Simulation summary

PdCs$_2$Br$_3$Cl in No. 38 by SevenNet-l3i5 (machine-learned potential) -> formation energy -1.3 eV per atom
SnCa$_6$Sr in No. 123 by SevenNet-0 (machine-learned potential) -> bulk modulus 20 GPa
SrMnSi in P4/nmm by DFT-PBEsol -> computed band gap 0.0 eV
cubic perovskite caesium magnesium fluoride, +2.4% biaxial strain in the (001) plane by PET-MAD-S 1.6 (machine-learned potential) -> energy relative to the unstrained cell 5.600 meV/atom, mean in-plane stress, positive in tension 2.398 GPa